Relaxed structures from a DFT study of AlH(CH3)2 adsorbed on Al-terminated Al3Ti(110) precovered with 15.0 F per nm²

They can include metastable forms and reference structures, such as a clean host or a free molecule. Learned potentials proposed many of the starting structures, and made any amorphous part.

A slab (Al67C2F21H7Ti18), relaxed in rev-vdW-DF2 with the first 48 atoms held:
115
Lattice="10.842 0 0 -2.7105 12.9145 0 0 0 27.5" pbc="T T F"
Al 1.355 2.152 6
Al 4.066 2.152 6
Al 6.776 2.152 6
Al 9.487 2.152 6
Al -1.355 6.457 6
Al 1.355 6.457 6
Al 4.066 6.457 6
Al 6.776 6.457 6
Al -1.355 10.762 6
Al 1.355 10.762 6
Al 4.066 10.762 6
Al 6.776 10.762 6
Al 0 0 7.355
Ti 2.711 0 7.355
Al 5.421 0 7.355
Ti 8.132 0 7.355
Ti 0 4.305 7.355
Al 2.71 4.305 7.355
Ti 5.421 4.305 7.355
Al 8.132 4.305 7.355
Al 0 8.61 7.355
Ti 2.711 8.61 7.355
Al 5.421 8.61 7.355
Ti 8.131 8.61 7.355
Al 1.355 2.152 8.71
Al 4.066 2.152 8.71
Al 6.776 2.152 8.71
Al 9.487 2.152 8.71
Al -1.355 6.457 8.71
Al 1.355 6.457 8.71
Al 4.066 6.457 8.71
Al 6.776 6.457 8.71
Al -1.355 10.762 8.71
Al 1.355 10.762 8.71
Al 4.066 10.762 8.71
Al 6.776 10.762 8.71
Ti 0 0 10.066
Al 2.711 0 10.066
Ti 5.421 0 10.066
Al 8.132 0 10.066
Al 0 4.305 10.066
Ti 2.71 4.305 10.066
Al 5.421 4.305 10.066
Ti 8.132 4.305 10.066
Ti 0 8.61 10.066
Al 2.711 8.61 10.066
Ti 5.421 8.61 10.066
Al 8.131 8.61 10.066
Al 4.097 2.143 11.43
Al 6.802 2.157 11.396
Al 1.343 6.461 11.416
Al 1.346 10.733 11.387
Al 9.532 2.144 11.489
Al 1.393 2.189 11.504
Al 4.045 6.407 11.488
Al 6.771 6.435 11.513
Al 9.457 6.441 11.465
Al -1.355 10.739 11.461
Al 4.094 10.754 11.522
Al 6.779 10.817 11.54
Al 0.115 0.04 12.69
Ti 8.176 0.07 12.748
Ti 5.455 4.22 12.659
Al 5.347 8.448 12.717
Al 0.121 8.644 12.733
Ti 2.726 8.61 12.708
Ti 8.074 8.658 12.714
Ti 0.025 12.84 12.719
Al 2.66 12.763 12.713
Al 8.146 4.183 12.771
Ti 0 4.324 12.82
Al 2.715 4.316 12.772
F 6.497 0.397 13.989
F -1.17 8.28 14.088
Al 1.467 6.367 14.176
Al 1.122 10.771 14.203
F 3.504 1.165 14.391
Al 6.809 11.225 14.448
Al 4.133 2.817 14.536
Al 6.328 5.9 14.511
Al -1.222 6.309 14.545
F 7.457 9.547 14.484
Al 3.736 10.076 14.717
F 6.132 12.908 14.697
F 7.866 6.852 14.837
Al 1.166 2.839 14.867
Al 6.628 3.273 14.909
Al 3.721 7.476 14.922
Al 9.6 3.667 15.125
Al -1.154 12.36 15.1
F 5.325 10.66 15.344
F 2.611 11.271 15.408
F 0.231 6.89 15.499
F 1.185 1.141 15.591
F 5.293 6.909 15.604
H 0.517 9.901 15.597
F 8.171 2.681 15.68
F 2.749 3.183 15.709
F 2.7 6.197 15.656
F 8.104 11.626 15.652
F 5.38 2.376 15.873
F 6.651 4.768 15.969
F 9.27 5.193 16.018
F 3.681 8.848 16.128
F -0.005 3.132 16.327
H 8.658 9.075 16.731
F -0.466 11.939 16.726
Al 0.085 10.235 17.24
C -1.496 9.134 17.588
H -1.191 8.104 17.84
H 2.267 11.295 18.108
H 2.258 9.549 18.422
H 8.77 9.516 18.447
C 1.628 10.453 18.411
H 1.304 10.634 19.449

A slab (Al67C2F21H7Ti18), relaxed in rev-vdW-DF2 with the first 48 atoms held:
115
Lattice="10.842 0 0 -2.7105 12.9145 0 0 0 27.5" pbc="T T F"
Al 1.355 2.152 6
Al 4.066 2.152 6
Al 6.776 2.152 6
Al 9.487 2.152 6
Al -1.355 6.457 6
Al 1.355 6.457 6
Al 4.066 6.457 6
Al 6.776 6.457 6
Al -1.355 10.762 6
Al 1.355 10.762 6
Al 4.066 10.762 6
Al 6.776 10.762 6
Al 0 0 7.355
Ti 2.711 0 7.355
Al 5.421 0 7.355
Ti 8.132 0 7.355
Ti 0 4.305 7.355
Al 2.71 4.305 7.355
Ti 5.421 4.305 7.355
Al 8.132 4.305 7.355
Al 0 8.61 7.355
Ti 2.711 8.61 7.355
Al 5.421 8.61 7.355
Ti 8.131 8.61 7.355
Al 1.355 2.152 8.71
Al 4.066 2.152 8.71
Al 6.776 2.152 8.71
Al 9.487 2.152 8.71
Al -1.355 6.457 8.71
Al 1.355 6.457 8.71
Al 4.066 6.457 8.71
Al 6.776 6.457 8.71
Al -1.355 10.762 8.71
Al 1.355 10.762 8.71
Al 4.066 10.762 8.71
Al 6.776 10.762 8.71
Ti 0 0 10.066
Al 2.711 0 10.066
Ti 5.421 0 10.066
Al 8.132 0 10.066
Al 0 4.305 10.066
Ti 2.71 4.305 10.066
Al 5.421 4.305 10.066
Ti 8.132 4.305 10.066
Ti 0 8.61 10.066
Al 2.711 8.61 10.066
Ti 5.421 8.61 10.066
Al 8.131 8.61 10.066
Al 4.082 2.144 11.418
Al 1.374 2.183 11.421
Al 6.782 2.173 11.382
Al 1.364 6.427 11.401
Al 4.056 6.404 11.403
Al 9.459 6.437 11.441
Al 9.474 2.144 11.52
Al 6.773 6.451 11.522
Al -1.378 10.759 11.462
Al 1.322 10.769 11.488
Al 4.038 10.768 11.537
Al 6.753 10.736 11.564
Al 0.022 0.098 12.706
Ti 2.607 0.073 12.65
Al 2.758 4.328 12.737
Ti 5.439 4.272 12.696
Ti -0.02 4.353 12.683
Al 5.316 8.541 12.68
Ti 8.112 8.589 12.678
Ti 5.469 12.881 12.745
Al 8.137 4.208 12.796
Al 0.094 8.504 12.761
Ti 2.717 8.523 12.78
Al 2.542 12.906 12.985
F 6.686 0.817 13.924
F -1.192 8.572 14.053
Al 3.873 2.181 14.203
Al 4.105 6.355 14.161
Al 1.408 6.485 14.205
Al 1.579 10.46 14.191
F 0.608 3.133 14.389
Al 6.617 10.612 14.404
F 7.164 8.854 14.506
F 2.531 11.927 14.63
Al 6.476 2.781 14.748
Al -1.023 11.61 14.731
F 5.975 12.27 14.668
Al 9.622 2.786 14.768
Al 6.562 5.49 14.784
Al -1.094 5.607 14.786
Al 1.381 1.362 14.866
Al 3.7 9.153 15.183
F 8.147 6.273 15.327
F 8.194 10.964 15.281
F 2.738 5.937 15.395
F 8.053 2.194 15.457
F 5.267 10.061 15.518
F 0.231 10.529 15.491
F 5.159 1.933 15.616
F 2.639 2.392 15.646
F 0.111 6.638 15.64
F 5.416 6.625 15.561
F 10.519 1.485 15.663
F 6.612 4.187 16.042
F 9.704 4.183 15.975
F -1.076 12.857 16.065
H 2.812 10.275 16.315
F 3.766 8.232 16.766
H 0.605 8.354 17.506
Al 2.906 9.47 17.86
C 1.142 8.802 18.355
H 5.144 10.601 18.448
H 0.511 9.615 18.752
C 4.231 10.335 19.002
H 1.21 8.036 19.144
H 3.834 11.262 19.445
H 4.528 9.681 19.837

A slab (Al67C2F21H7Ti18), relaxed in rev-vdW-DF2 with the first 48 atoms held:
115
Lattice="10.842 0 0 -2.7105 12.9145 0 0 0 27.5" pbc="T T F"
Al 1.355 2.152 6
Al 4.066 2.152 6
Al 6.776 2.152 6
Al 9.487 2.152 6
Al -1.355 6.457 6
Al 1.355 6.457 6
Al 4.066 6.457 6
Al 6.776 6.457 6
Al -1.355 10.762 6
Al 1.355 10.762 6
Al 4.066 10.762 6
Al 6.776 10.762 6
Al 0 0 7.355
Ti 2.711 0 7.355
Al 5.421 0 7.355
Ti 8.132 0 7.355
Ti 0 4.305 7.355
Al 2.71 4.305 7.355
Ti 5.421 4.305 7.355
Al 8.132 4.305 7.355
Al 0 8.61 7.355
Ti 2.711 8.61 7.355
Al 5.421 8.61 7.355
Ti 8.131 8.61 7.355
Al 1.355 2.152 8.71
Al 4.066 2.152 8.71
Al 6.776 2.152 8.71
Al 9.487 2.152 8.71
Al -1.355 6.457 8.71
Al 1.355 6.457 8.71
Al 4.066 6.457 8.71
Al 6.776 6.457 8.71
Al -1.355 10.762 8.71
Al 1.355 10.762 8.71
Al 4.066 10.762 8.71
Al 6.776 10.762 8.71
Ti 0 0 10.066
Al 2.711 0 10.066
Ti 5.421 0 10.066
Al 8.132 0 10.066
Al 0 4.305 10.066
Ti 2.71 4.305 10.066
Al 5.421 4.305 10.066
Ti 8.132 4.305 10.066
Ti 0 8.61 10.066
Al 2.711 8.61 10.066
Ti 5.421 8.61 10.066
Al 8.131 8.61 10.066
Al 1.338 6.462 11.332
Al 4.058 2.196 11.424
Al 4.066 6.425 11.409
Al 9.451 6.445 11.431
Al -1.375 10.759 11.445
Al 9.497 2.127 11.548
Al 1.391 2.169 11.458
Al 6.789 2.158 11.462
Al 6.782 6.468 11.534
Al 4.061 10.73 11.477
Al 1.353 10.762 11.455
Al 6.758 10.751 11.567
Al 0.055 0.026 12.708
Ti -0.009 4.372 12.657
Al 0.095 8.515 12.73
Ti 2.702 8.523 12.745
Al 5.312 8.525 12.695
Ti 8.11 8.619 12.685
Ti -0.06 12.873 12.691
Al 2.624 12.881 12.731
Al 8.155 4.215 12.778
Ti 5.442 4.289 12.753
Al 2.734 4.425 12.777
Ti 5.455 12.873 12.767
F 6.532 0.076 14.037
Al 1.384 6.492 14.004
F -1.175 8.573 14.024
F 4.139 0.787 14.229
Al 1.42 10.509 14.184
Al 4.03 6.374 14.26
Al 4.114 2.605 14.407
F 0.577 3.161 14.409
Al 6.685 10.715 14.426
F 7.252 8.995 14.528
Al 6.672 5.863 14.585
Al 9.551 2.827 14.746
F 6.124 12.393 14.694
Al 1.267 1.433 14.81
Al -1.021 5.648 14.752
Al -1.058 11.595 14.805
Al 6.528 3.251 14.968
Al 3.697 9.401 15.053
F 8.302 6.506 15.179
F 5.634 7.06 15.365
F 8.185 11.05 15.44
F 7.967 2.302 15.499
F 2.648 2.414 15.494
F 5.283 10.192 15.479
F 2.659 10.848 15.547
F 0.243 6.63 15.578
F 0.077 10.439 15.572
F 10.451 1.534 15.671
F 5.257 2.401 15.92
H 3.478 6.002 15.923
F 1.697 0.071 16.005
F 9.685 4.246 15.95
F 6.798 4.666 16.061
F 3.602 8.551 16.64
Al 3.517 6.876 17.446
H 1.024 7.455 17.866
H 6.028 7.156 18.004
H 1.311 5.732 18.154
C 1.749 6.736 18.273
H 5.491 5.509 18.371
C 5.19 6.568 18.408
H 1.834 6.924 19.356
H 5.074 6.834 19.471

A slab (Al67C2F21H7Ti18), relaxed in rev-vdW-DF2 with the first 48 atoms held:
115
Lattice="10.842 0 0 -2.7105 12.9145 0 0 0 27.5" pbc="T T F"
Al 1.355 2.152 6
Al 4.066 2.152 6
Al 6.776 2.152 6
Al 9.487 2.152 6
Al -1.355 6.457 6
Al 1.355 6.457 6
Al 4.066 6.457 6
Al 6.776 6.457 6
Al -1.355 10.762 6
Al 1.355 10.762 6
Al 4.066 10.762 6
Al 6.776 10.762 6
Al 0 0 7.355
Ti 2.711 0 7.355
Al 5.421 0 7.355
Ti 8.132 0 7.355
Ti 0 4.305 7.355
Al 2.71 4.305 7.355
Ti 5.421 4.305 7.355
Al 8.132 4.305 7.355
Al 0 8.61 7.355
Ti 2.711 8.61 7.355
Al 5.421 8.61 7.355
Ti 8.131 8.61 7.355
Al 1.355 2.152 8.71
Al 4.066 2.152 8.71
Al 6.776 2.152 8.71
Al 9.487 2.152 8.71
Al -1.355 6.457 8.71
Al 1.355 6.457 8.71
Al 4.066 6.457 8.71
Al 6.776 6.457 8.71
Al -1.355 10.762 8.71
Al 1.355 10.762 8.71
Al 4.066 10.762 8.71
Al 6.776 10.762 8.71
Ti 0 0 10.066
Al 2.711 0 10.066
Ti 5.421 0 10.066
Al 8.132 0 10.066
Al 0 4.305 10.066
Ti 2.71 4.305 10.066
Al 5.421 4.305 10.066
Ti 8.132 4.305 10.066
Ti 0 8.61 10.066
Al 2.711 8.61 10.066
Ti 5.421 8.61 10.066
Al 8.131 8.61 10.066
Al 6.797 2.137 11.429
Al 4.076 2.154 11.407
Al 1.369 6.471 11.379
Al 9.476 6.452 11.416
Al 1.35 10.778 11.447
Al 9.528 2.143 11.511
Al 1.412 2.204 11.468
Al 4.08 6.433 11.48
Al 6.784 6.463 11.544
Al 6.778 10.743 11.515
Al -1.354 10.778 11.517
Al 4.07 10.762 11.465
Ti 8.132 0.005 12.607
Ti 5.485 4.229 12.634
Al 0.106 0.111 12.74
Ti 0.017 4.386 12.676
Al 5.387 8.528 12.699
Al 0.141 8.592 12.745
Ti 2.76 8.622 12.703
Ti 8.12 8.624 12.73
Al 5.314 0.064 12.84
Al 8.165 4.205 12.75
Al 2.803 4.43 12.793
Ti 2.689 0 12.882
F -1.147 8.376 14.021
F 6.707 0.054 14.056
Al 1.487 6.489 14.141
Al 3.978 2.223 14.174
Al 1.274 10.701 14.208
F 6.764 12.575 14.207
Al 7.028 10.714 14.327
F 0.616 3.326 14.487
Al 6.485 5.705 14.609
Al -1.125 5.756 14.691
F 7.361 9.005 14.696
Al 3.855 10.042 14.715
Al 9.534 2.946 14.752
Al 6.424 3.068 14.816
Al 1.397 1.649 14.856
Al 3.861 7.403 14.856
F 8.103 6.419 15.164
F 5.455 10.729 15.25
F 7.954 2.284 15.388
Al -0.843 11.944 15.393
F 2.758 2.665 15.537
H 0.604 9.623 15.488
F 2.676 11.134 15.5
F 8.339 11.166 15.516
F 10.405 1.631 15.553
F 5.26 1.97 15.606
F 2.712 6.27 15.638
F 0.151 6.669 15.558
F 5.402 6.762 15.58
F 9.59 4.35 15.929
F 6.589 4.447 16.013
F 3.942 8.786 16.064
F 1.559 0.55 16.322
H 8.688 8.485 16.731
F -0.356 11.236 16.989
Al 0.205 9.493 17.192
C -1.429 8.482 17.556
H -1.213 7.435 17.819
H 2.519 10.239 18.095
H 2.321 8.482 18.26
C 1.793 9.446 18.325
H 8.914 8.934 18.43
H 1.482 9.571 19.375

A slab (Al67C2F21H7Ti18), relaxed in rev-vdW-DF2 with the first 48 atoms held:
115
Lattice="10.842 0 0 -2.7105 12.9145 0 0 0 27.5" pbc="T T F"
Al 1.355 2.152 6
Al 4.066 2.152 6
Al 6.776 2.152 6
Al 9.487 2.152 6
Al -1.355 6.457 6
Al 1.355 6.457 6
Al 4.066 6.457 6
Al 6.776 6.457 6
Al -1.355 10.762 6
Al 1.355 10.762 6
Al 4.066 10.762 6
Al 6.776 10.762 6
Al 0 0 7.355
Ti 2.711 0 7.355
Al 5.421 0 7.355
Ti 8.132 0 7.355
Ti 0 4.305 7.355
Al 2.71 4.305 7.355
Ti 5.421 4.305 7.355
Al 8.132 4.305 7.355
Al 0 8.61 7.355
Ti 2.711 8.61 7.355
Al 5.421 8.61 7.355
Ti 8.131 8.61 7.355
Al 1.355 2.152 8.71
Al 4.066 2.152 8.71
Al 6.776 2.152 8.71
Al 9.487 2.152 8.71
Al -1.355 6.457 8.71
Al 1.355 6.457 8.71
Al 4.066 6.457 8.71
Al 6.776 6.457 8.71
Al -1.355 10.762 8.71
Al 1.355 10.762 8.71
Al 4.066 10.762 8.71
Al 6.776 10.762 8.71
Ti 0 0 10.066
Al 2.711 0 10.066
Ti 5.421 0 10.066
Al 8.132 0 10.066
Al 0 4.305 10.066
Ti 2.71 4.305 10.066
Al 5.421 4.305 10.066
Ti 8.132 4.305 10.066
Ti 0 8.61 10.066
Al 2.711 8.61 10.066
Ti 5.421 8.61 10.066
Al 8.131 8.61 10.066
Al 6.798 2.135 11.423
Al 1.401 2.205 11.433
Al 4.075 2.155 11.4
Al 1.353 6.475 11.391
Al 9.466 6.456 11.44
Al 1.348 10.778 11.407
Al 9.511 2.141 11.517
Al 4.064 6.423 11.482
Al 6.769 6.457 11.55
Al -1.361 10.775 11.494
Al 4.056 10.763 11.475
Al 6.77 10.754 11.549
Ti 5.477 4.217 12.639
Ti 2.679 0.042 12.74
Al 0.09 0.143 12.699
Ti 0.008 4.374 12.678
Al 5.328 8.528 12.7
Ti 2.711 8.62 12.739
Ti 8.097 8.617 12.712
Ti 5.439 12.913 12.673
Al 5.293 0.071 12.806
Al 8.164 4.2 12.761
Al 2.789 4.425 12.806
Al 0.104 8.627 12.792
F 6.631 0.085 14.043
F -1.211 8.507 14.051
Al 3.933 2.22 14.181
Al 1.376 6.47 14.159
Al 1.349 10.809 14.151
Al 6.795 10.707 14.342
F 0.626 3.196 14.426
F 6.434 12.493 14.461
Al 6.472 5.626 14.639
F 7.169 8.942 14.618
Al 9.596 2.82 14.741
Al -1.154 5.652 14.735
Al 6.45 2.98 14.78
Al 3.808 7.257 14.833
Al 1.409 1.482 14.903
Al 3.726 9.883 14.86
Al -1.021 11.73 14.886
F 8.084 6.362 15.209
F 7.99 2.196 15.353
F 5.318 10.532 15.389
F 8.248 11.016 15.395
F 5.243 1.931 15.573
F 2.712 2.475 15.647
F 2.637 6.134 15.594
F 0.057 6.655 15.577
F 5.366 6.681 15.595
F 0.097 10.517 15.57
F 2.628 11.091 15.575
F 10.504 1.563 15.665
F 9.611 4.231 15.934
F 6.6 4.345 16.006
F 3.78 8.585 16.144
F 1.626 0.1 16.16
H -1.469 8.685 17.316
H 6.94 10.812 17.83
Al 7.927 8.388 17.93
H 5.644 9.604 18.047
H 8.094 5.781 18.087
H 6.402 6.313 18.241
C 6.683 9.857 18.312
C 7.444 6.57 18.49
H 6.682 10.043 19.401
H 7.516 6.511 19.591

A slab (Al67C2F21H7Ti18), relaxed in rev-vdW-DF2 with the first 48 atoms held:
115
Lattice="10.842 0 0 -2.7105 12.9145 0 0 0 27.5" pbc="T T F"
Al 1.355 2.152 6
Al 4.066 2.152 6
Al 6.776 2.152 6
Al 9.487 2.152 6
Al -1.355 6.457 6
Al 1.355 6.457 6
Al 4.066 6.457 6
Al 6.776 6.457 6
Al -1.355 10.762 6
Al 1.355 10.762 6
Al 4.066 10.762 6
Al 6.776 10.762 6
Al 0 0 7.355
Ti 2.711 0 7.355
Al 5.421 0 7.355
Ti 8.132 0 7.355
Ti 0 4.305 7.355
Al 2.71 4.305 7.355
Ti 5.421 4.305 7.355
Al 8.132 4.305 7.355
Al 0 8.61 7.355
Ti 2.711 8.61 7.355
Al 5.421 8.61 7.355
Ti 8.131 8.61 7.355
Al 1.355 2.152 8.71
Al 4.066 2.152 8.71
Al 6.776 2.152 8.71
Al 9.487 2.152 8.71
Al -1.355 6.457 8.71
Al 1.355 6.457 8.71
Al 4.066 6.457 8.71
Al 6.776 6.457 8.71
Al -1.355 10.762 8.71
Al 1.355 10.762 8.71
Al 4.066 10.762 8.71
Al 6.776 10.762 8.71
Ti 0 0 10.066
Al 2.711 0 10.066
Ti 5.421 0 10.066
Al 8.132 0 10.066
Al 0 4.305 10.066
Ti 2.71 4.305 10.066
Al 5.421 4.305 10.066
Ti 8.132 4.305 10.066
Ti 0 8.61 10.066
Al 2.711 8.61 10.066
Ti 5.421 8.61 10.066
Al 8.131 8.61 10.066
Al 6.799 2.134 11.423
Al 1.397 2.2 11.435
Al 4.075 2.154 11.401
Al 1.352 6.475 11.387
Al 9.465 6.455 11.439
Al 1.347 10.775 11.406
Al 9.51 2.139 11.526
Al 4.06 6.418 11.479
Al 6.767 6.455 11.547
Al -1.357 10.773 11.49
Al 4.056 10.762 11.482
Al 6.771 10.758 11.549
Ti 5.477 4.218 12.642
Ti 2.678 0.033 12.736
Al 0.086 0.123 12.697
Ti 0.008 4.38 12.68
Al 5.316 8.518 12.7
Ti 2.709 8.613 12.745
Ti 8.095 8.619 12.698
Ti 5.441 12.91 12.687
Al 5.288 0.067 12.802
Al 8.164 4.203 12.762
Al 2.788 4.424 12.808
Al 0.101 8.615 12.796
F 6.616 0.093 14.042
F -1.217 8.516 14.053
Al 1.345 10.804 14.149
Al 3.929 2.217 14.181
Al 1.366 6.455 14.154
F 0.618 3.179 14.412
Al 6.775 10.719 14.352
F 6.382 12.488 14.505
F 7.146 8.945 14.559
Al 9.589 2.801 14.732
Al 6.477 5.627 14.653
Al 6.445 2.984 14.79
Al -1.155 5.645 14.75
Al 3.791 7.244 14.849
Al 1.402 1.471 14.9
Al 3.72 9.871 14.874
Al -1.033 11.717 14.877
F 8.085 6.353 15.222
F 7.981 2.189 15.352
F 5.319 10.493 15.425
F 8.237 11 15.399
F 5.235 1.933 15.575
F 2.703 2.468 15.64
F 2.609 6.133 15.618
F 0.04 6.659 15.612
F 5.352 6.67 15.595
F 0.076 10.497 15.571
F 2.619 11.085 15.577
F 10.499 1.549 15.663
F 9.613 4.211 15.928
F 6.6 4.344 16.018
F 1.625 0.086 16.151
F 3.755 8.571 16.154
H 0.682 9.374 17.807
H -1.135 5.474 18.315
H 9.094 7.151 18.266
H 2.273 9.159 18.582
C 1.195 8.979 18.698
C -1.101 6.453 18.82
Al 0.742 7.1 19.019
H 1.863 6.075 19.524
H 0.854 9.594 19.549
H 9.279 6.294 19.809

A slab (Al67C2F21H7Ti18), relaxed in rev-vdW-DF2 with the first 48 atoms held:
115
Lattice="10.842 0 0 -2.7105 12.9145 0 0 0 27.5" pbc="T T F"
Al 1.355 2.152 6
Al 4.066 2.152 6
Al 6.776 2.152 6
Al 9.487 2.152 6
Al -1.355 6.457 6
Al 1.355 6.457 6
Al 4.066 6.457 6
Al 6.776 6.457 6
Al -1.355 10.762 6
Al 1.355 10.762 6
Al 4.066 10.762 6
Al 6.776 10.762 6
Al 0 0 7.355
Ti 2.711 0 7.355
Al 5.421 0 7.355
Ti 8.132 0 7.355
Ti 0 4.305 7.355
Al 2.71 4.305 7.355
Ti 5.421 4.305 7.355
Al 8.132 4.305 7.355
Al 0 8.61 7.355
Ti 2.711 8.61 7.355
Al 5.421 8.61 7.355
Ti 8.131 8.61 7.355
Al 1.355 2.152 8.71
Al 4.066 2.152 8.71
Al 6.776 2.152 8.71
Al 9.487 2.152 8.71
Al -1.355 6.457 8.71
Al 1.355 6.457 8.71
Al 4.066 6.457 8.71
Al 6.776 6.457 8.71
Al -1.355 10.762 8.71
Al 1.355 10.762 8.71
Al 4.066 10.762 8.71
Al 6.776 10.762 8.71
Ti 0 0 10.066
Al 2.711 0 10.066
Ti 5.421 0 10.066
Al 8.132 0 10.066
Al 0 4.305 10.066
Ti 2.71 4.305 10.066
Al 5.421 4.305 10.066
Ti 8.132 4.305 10.066
Ti 0 8.61 10.066
Al 2.711 8.61 10.066
Ti 5.421 8.61 10.066
Al 8.131 8.61 10.066
Al 6.794 2.133 11.416
Al 1.396 2.2 11.436
Al 4.07 2.154 11.403
Al 1.35 6.472 11.389
Al 1.345 10.775 11.408
Al 9.508 2.137 11.514
Al 4.057 6.415 11.476
Al 6.767 6.45 11.547
Al 9.464 6.457 11.451
Al -1.363 10.778 11.478
Al 4.053 10.766 11.485
Al 6.77 10.769 11.546
Ti 5.471 4.214 12.642
Ti 2.671 0.034 12.739
Ti 8.151 0.001 12.696
Al 0.079 0.125 12.698
Ti 0.002 4.373 12.68
Al 5.315 8.505 12.705
Ti 8.105 8.618 12.671
Al 5.284 0.074 12.802
Al 8.156 4.182 12.764
Al 2.782 4.431 12.813
Al 0.09 8.628 12.8
Ti 2.704 8.618 12.75
F 6.61 0.109 14.045
F -1.248 8.569 14.057
Al 3.916 2.215 14.188
Al 1.35 6.47 14.158
Al 1.329 10.824 14.156
Al 6.733 10.77 14.333
F 0.61 3.183 14.416
F 7.034 8.961 14.478
F 6.362 12.532 14.542
Al 6.454 5.631 14.647
Al -1.176 5.653 14.729
Al 9.581 2.821 14.753
Al 6.435 2.987 14.796
Al 1.386 1.467 14.906
Al 3.773 7.259 14.858
Al 3.703 9.884 14.875
Al -1.06 11.705 14.863
F 8.065 6.367 15.206
F 7.974 2.207 15.374
F 5.292 10.527 15.426
F 8.209 10.968 15.378
F 5.225 1.938 15.584
F 2.595 6.139 15.61
F 0.011 6.686 15.568
F 5.332 6.673 15.599
F 0.06 10.509 15.581
F 2.602 11.094 15.59
F 10.492 1.573 15.685
F 2.689 2.454 15.653
F 9.602 4.239 15.934
F 6.584 4.356 16.021
F 1.582 0.068 16.146
F 3.745 8.587 16.164
H 1.313 8.769 17.615
H 1.675 11.957 18.065
H -0.256 8.31 18.289
C 0.777 8.598 18.56
H 0.074 12.41 18.659
C 1.041 11.972 18.966
H 1.221 7.719 19.053
Al 0.75 10.184 19.716
H 1.483 12.674 19.689
H 0.415 10.019 21.271

A slab (Al66F21Ti18), relaxed in rev-vdW-DF2 with the first 48 atoms held:
105
Lattice="10.842 0 0 -2.7105 12.9145 0 0 0 27.5" pbc="T T F"
Al 1.355 2.152 6
Al 4.066 2.152 6
Al 6.776 2.152 6
Al 9.487 2.152 6
Al -1.355 6.457 6
Al 1.355 6.457 6
Al 4.066 6.457 6
Al 6.776 6.457 6
Al -1.355 10.762 6
Al 1.355 10.762 6
Al 4.066 10.762 6
Al 6.776 10.762 6
Al 0 0 7.355
Ti 2.711 0 7.355
Al 5.421 0 7.355
Ti 8.132 0 7.355
Ti 0 4.305 7.355
Al 2.71 4.305 7.355
Ti 5.421 4.305 7.355
Al 8.132 4.305 7.355
Al 0 8.61 7.355
Ti 2.711 8.61 7.355
Al 5.421 8.61 7.355
Ti 8.131 8.61 7.355
Al 1.355 2.152 8.71
Al 4.066 2.152 8.71
Al 6.776 2.152 8.71
Al 9.487 2.152 8.71
Al -1.355 6.457 8.71
Al 1.355 6.457 8.71
Al 4.066 6.457 8.71
Al 6.776 6.457 8.71
Al -1.355 10.762 8.71
Al 1.355 10.762 8.71
Al 4.066 10.762 8.71
Al 6.776 10.762 8.71
Ti 0 0 10.066
Al 2.711 0 10.066
Ti 5.421 0 10.066
Al 8.132 0 10.066
Al 0 4.305 10.066
Ti 2.71 4.305 10.066
Al 5.421 4.305 10.066
Ti 8.132 4.305 10.066
Ti 0 8.61 10.066
Al 2.711 8.61 10.066
Ti 5.421 8.61 10.066
Al 8.131 8.61 10.066
Al 6.795 2.134 11.42
Al 1.395 2.199 11.435
Al 4.072 2.154 11.402
Al 1.351 6.473 11.389
Al 9.464 6.457 11.446
Al 1.347 10.775 11.407
Al 9.508 2.137 11.519
Al 4.058 6.416 11.476
Al 6.767 6.451 11.546
Al -1.362 10.776 11.48
Al 4.054 10.764 11.483
Al 6.769 10.766 11.55
Ti 5.472 4.217 12.641
Ti 2.671 0.033 12.736
Al 0.08 0.12 12.696
Ti 0.003 4.375 12.68
Al 5.316 8.505 12.703
Ti 2.705 8.617 12.745
Ti 8.102 8.617 12.678
Ti 5.442 12.912 12.698
Al 5.283 0.07 12.8
Al 8.157 4.193 12.762
Al 2.782 4.426 12.807
Al 0.092 8.625 12.796
F 6.606 0.103 14.043
F -1.239 8.551 14.055
Al 3.919 2.216 14.182
Al 1.352 6.466 14.155
Al 1.331 10.817 14.154
Al 6.738 10.762 14.345
F 0.609 3.184 14.417
F 7.067 8.965 14.5
F 6.352 12.522 14.544
Al 6.46 5.63 14.649
Al 9.58 2.811 14.743
Al -1.172 5.65 14.735
Al 6.437 2.985 14.789
Al 3.78 7.247 14.846
Al 1.39 1.469 14.902
Al 3.701 9.873 14.88
Al -1.056 11.71 14.866
F 8.07 6.362 15.212
F 7.974 2.201 15.367
F 5.292 10.512 15.429
F 8.213 10.985 15.384
F 5.226 1.937 15.578
F 2.693 2.459 15.647
F 2.6 6.127 15.6
F 0.018 6.678 15.579
F 5.338 6.671 15.6
F 0.063 10.504 15.571
F 2.601 11.089 15.584
F 10.493 1.564 15.676
F 9.602 4.229 15.93
F 6.587 4.35 16.018
F 1.596 0.077 16.145
F 3.737 8.571 16.157
